We ran r²SCAN+rVV10 on Na$_{2}$Mg(SO$_{4}$)$_{2}$·16H$_{2}$O (#2) and found that its elastic constant (C44) is 11.1 GPa, its elastic constant (C55) is 12.4 GPa, its elastic constant (C66) is 8.5 GPa, its elastic constant (C14) is -1.2 GPa, its elastic constant (C15) is -0.9 GPa and its elastic constant (C16) is 6.8 GPa.
We ran r²SCAN on La$_{2}$AgSi$_{3}$ (#69) and found that its elastic constant (C11) is 188 GPa, its elastic constant (C12) is 51.8 GPa, its elastic constant (C13) is 54.9 GPa, its elastic constant (C22) is 125 GPa, its elastic constant (C23) is 49.6 GPa and its elastic constant (C33) is 190 GPa.
When Ni$_{4}$InSb$_{12}$ (#204) is calculated with r²SCAN, the elastic constant (C11) is 147 GPa, the elastic constant (C12) is 45.5 GPa and the elastic constant (C44) is 26.6 GPa.
We ran r²SCAN on Ag4Zn (Immm) and found that its elastic constant (C11) is 154 GPa, its elastic constant (C12) is 91.6 GPa, its elastic constant (C13) is 71.5 GPa, its elastic constant (C22) is 117 GPa, its elastic constant (C23) is 104 GPa and its elastic constant (C33) is 139 GPa.
When Ca$_{3}$Co$_{4}$As$_{4}$ (#217) is calculated with r²SCAN, the elastic constant (C11) is 178 GPa, the elastic constant (C12) is 53.4 GPa and the elastic constant (C44) is 48.8 GPa.
When CuTaF6 (R-3) is calculated with r²SCAN, the elastic constant (C11) is 24.6 GPa, the elastic constant (C12) is 4.8 GPa, the elastic constant (C13) is 15.0 GPa, the elastic constant (C33) is 38.4 GPa, the elastic constant (C44) is 11.9 GPa and the elastic constant (C14) is -5.2 GPa.
We ran r²SCAN on Y$_{5}$Bi (#65) and found that its elastic constant (C11) is 57.7 GPa, its elastic constant (C12) is 38.7 GPa, its elastic constant (C13) is 36.6 GPa, its elastic constant (C22) is 67.4 GPa, its elastic constant (C23) is 31.1 GPa and its elastic constant (C33) is 62.8 GPa.
When Ca$_{2}$SbS (#166) is calculated with r²SCAN+rVV10 (remark: elastically unstable), the elastic constant (C11) is 58.6 GPa, the elastic constant (C12) is 51.2 GPa, the elastic constant (C13) is 32.9 GPa, the elastic constant (C33) is 108 GPa, the elastic constant (C44) is 41.4 GPa and the elastic constant (C14) is 18.6 GPa.
When Mn3CoAl4 (P4/mmm) is calculated with r²SCAN, the elastic constant (C11) is 207 GPa, the elastic constant (C12) is 35.2 GPa, the elastic constant (C13) is 72.6 GPa, the elastic constant (C33) is 135 GPa, the elastic constant (C44) is 129 GPa and the elastic constant (C66) is 109 GPa.
We ran r²SCAN on CaYNi$_{8}$C$_{2}$ (#191) and found that its elastic constant (C11) is 236 GPa, its elastic constant (C12) is 148 GPa, its elastic constant (C13) is 102 GPa, its elastic constant (C33) is 335 GPa and its elastic constant (C44) is 61.0 GPa.
We ran r²SCAN on Ba$_{3}$Pd$_{3}$Zn (#12) and found that its elastic constant (C44) is 15.9 GPa, its elastic constant (C55) is 17.6 GPa, its elastic constant (C66) is 18.1 GPa, its elastic constant (C15) is -3.2 GPa, its elastic constant (C25) is -0.4 GPa and its elastic constant (C35) is -2.8 GPa.
We ran r²SCAN+rVV10 on Cs$_{2}$SbCl$_{6}$ (#141) and found that its elastic constant (C11) is 22.3 GPa, its elastic constant (C12) is 11.3 GPa, its elastic constant (C13) is 10.0 GPa, its elastic constant (C44) is 10.0 GPa and its elastic constant (C66) is 10.4 GPa.
We ran r²SCAN on BaLaON (#29) and found that its elastic constant (C11) is 98.6 GPa, its elastic constant (C12) is 79.4 GPa, its elastic constant (C13) is 61.2 GPa, its elastic constant (C22) is 95.6 GPa, its elastic constant (C23) is 58.7 GPa and its elastic constant (C33) is 58.1 GPa.
We ran r²SCAN+rVV10 on Nb$_{2}$PdS$_{6}$ (#12) and found that its elastic constant (C44) is 26.9 GPa, its elastic constant (C55) is 18.5 GPa, its elastic constant (C66) is 11.0 GPa, its elastic constant (C15) is 4.8 GPa, its elastic constant (C25) is 2.8 GPa and its elastic constant (C35) is 18.4 GPa.
We ran r²SCAN on Sr$_{4}$Mg$_{3}$Pd$_{2}$ (#12) and found that its elastic constant (C44) is 15.2 GPa, its elastic constant (C55) is 11.0 GPa, its elastic constant (C66) is 20.1 GPa, its elastic constant (C15) is -2.5 GPa, its elastic constant (C25) is -3.0 GPa and its elastic constant (C35) is 4.1 GPa.
We ran r²SCAN on Mg$_{2}$AgAu (#123) and found that its elastic constant (C11) is 98.1 GPa, its elastic constant (C12) is 71.6 GPa, its elastic constant (C13) is 70.8 GPa, its elastic constant (C33) is 100 GPa, its elastic constant (C44) is 54.9 GPa and its elastic constant (C66) is 56.9 GPa.